Computed values

With HSE06 hybrid DFT, we obtain for tetragonal TeSe2 [P41212] a cell volume per atom of 31.8 Å³ per atom.